| Crystal | Space group | System | Method | γ$_{surf}$ [J/m^2] |
|---|---|---|---|---|
| V$_4$Rh | C2/m, no. 12 | (111) surface | DFT (r2SCAN) | 2.79 |
| CaNi$_4$Ga$_2$ | P4$_2$/mnm, no. 136 | (301) surface, nonmagnetic calculation | DFT (r2SCAN) | 1.49 |
| Nb2V4InSn | P4/mmm | (100) surface | DFT (r2SCAN) | 1.75 |
| V$_{12}$Cu$_3$Ga$_4$AlN$_4$ | R3, no. 146 | (11$\bar{2}$0) surface | DFT (PBEsol) | 2.62 |
| ZrNb$_3$Cr$_2$Mn$_6$ | Cm, no. 8 | (11$\bar{1}$) surface | DFT (r2SCAN) | 2.32 |
| TiNiGe | R3m, no. 160 | (10$\bar{1}$7) surface, nonmagnetic calculation | DFT (r2SCAN) | 2.27 |
| LiAuTe | F-43m | (311) surface | r2SCAN+rVV10 | 0.54 |
| MnPd$_2$Zn | Pmma, no. 51 | (110) surface | DFT (r2SCAN) | 1.54 |
| Li$_2$CdGe | F$\bar{4}$3m, no. 216 | (111) surface | r2SCAN+D4 | 0.71 |
| ZnVS$_3$ | C222$_1$, no. 20 | (010) surface | r2SCAN+rVV10 | 0.19 |
| CdAlSbSe | R3m, no. 160 | (11$\bar{2}$0) surface | r2SCAN+rVV10 | 0.58 |
| Fe2Al2Ge | I4/mmm | (107) surface | DFT (r2SCAN) | 1.42 |